{"compound": "CoAl atomic layer deposition (thermal, dose order Co(acac)3, Al(C2H5)3, starting surface Al/Co-terminated CoAl(110))", "system": "doses: 10 Pa for 2 s then 100 Pa for 10 s, with 5 s purges, acac: acetylacetonate", "method": "a mean-field microkinetic model on RPBE//rev-vdW-DF2 (worse than guessing on published processes)", "remark": "this model missed its lab check; the model has no sink for the precursor's carbon, so any that stays limits growth; no growth of CoAl, with solid C favoured; that may be false, as this functional puts deposition too far uphill", "net GPC (Al, 300 °C) [atoms/nm²]": 0.00}
{"compound": "monoclinic HfO2", "space_group": "P2_1/c", "system": "Zr-Cu pair (Zr_Hf–Cu_i), charge 0, spin 1/2, about C1 symmetry, nucleus: Hf with 7 O at 2.07 to 2.27 Å and 1 Cu at 2.72 Å, 3.39 Å from the atom with the most spin", "method": "DD-PBE0 on HSE06 geometries", "remark": "hardly checked against measurements for such a metal; this charge is never the stable one; the isotropic part lacks core polarization", "A_iso(¹⁷⁷Hf) [MHz]": -8.41, "¹⁷⁷Hf dipolar HFC A_dip (A∥ = A_iso + 2A_dip) [MHz]": 2.70}
{"compound": "the reaction Rh(acac)(cod)* → Rh(acac)* + cod* on Rh(111) precovered with 1.3 acac per nm²", "system": "1.57 nm² cell, acac: acetylacetonate, cod: 1,5-cyclooctadiene", "method": "rev-vdW-DF2", "remark": "this method missed its lab check on clean surfaces' barriers; the clean surface's value is doubtful; it binds differently on the clean surface", "difference in gas-referenced transition-state energy between the covered and clean surfaces (covered − clean) [eV]": 1.03}
{"compound": "initial complex formed between NiCl2 and PH3 in the gas phase before protolytic cleavage to Ni(PH2)Cl and HCl", "system": "triplet electronic state", "method": "r2SCAN-D4//ωB97X-D3(BJ)", "remark": "not checked against measurements", "enthalpy relative to the separated reactants at 298 K [kJ/mol]": -91.2}
{"compound": "O vacancy near the interface in HfO2/SiO2/Si(001)", "system": "interface 3, second contact of SiO2 with HfO2, 1.7 Å into a-SiO2, site coordinated by 2 Si", "method": "r²SCAN", "remark": "one site in one model; one charge is only metastable; not converged with the cell's size; the same calculation in HSE06 missed its lab check", "ε(+2/0) − E_VBM, Si [eV]": -0.31}
{"compound": "ZnInGaO4", "space_group": "R3m", "system": "Ag substituting for Zn, modeled as ordered, q = +1 defects at 1E20/cm³, no phonon scattering by electrons or holes", "method": "PBEsol (partly with r2SCAN force constants) + T-matrix and Boltzmann transport", "remark": "the same calculation in r2SCAN missed its lab check on dopants that give free carriers; the defect's scattering is probably a little low; the real, disordered material conducts heat much less well", "mean phonon scattering rate at 0.5 THz due solely to defect-induced IFC changes [ns⁻¹]": 0.044, "mean phonon scattering rate at 1 THz due solely to defect-induced IFC changes [ns⁻¹]": 0.76, "mean phonon scattering rate at 1.5 THz due solely to defect-induced IFC changes [ns⁻¹]": 5.2, "mean phonon scattering rate at 2 THz due solely to defect-induced IFC changes [ns⁻¹]": 37, "mean phonon scattering rate at 3 THz due solely to defect-induced IFC changes [ns⁻¹]": 75, "mean phonon scattering rate at 4 THz due solely to defect-induced IFC changes [ns⁻¹]": 43}
{"compound": "Si2Cl6(ads) → SiCl2SiCl3(ads) + Cl(ads) on Si-terminated IrSi(011), axes b < a < c, at an Si precoverage of 7.6 nm⁻²", "system": "1.57 nm² surface supercell", "method": "optB88-vdW//rev-vdW-DF2", "remark": "the same calculation in rev-vdW-DF2 missed its lab check on clean surfaces' barriers", "reaction barrier measured from the adsorbed reactant [eV]": 0.22, "energy of the activated complex relative to the reactant in the gas phase [eV]": -0.50}
{"compound": "Si-I", "system": "B-Mn pair (B_Si–Mn_i), N↑ − N↓ equivalent to 5 μB at q = +1 and 4 μB at q = 0", "method": "r²SCAN", "remark": "such values missed their lab check", "emission bandwidth at 0 K for electron capture by a center of charge +1 [eV]": 0.08, "photoluminescence linewidth at 0 K for recombination of a valence-band hole with the defect in charge state 0 [eV]": 0.10}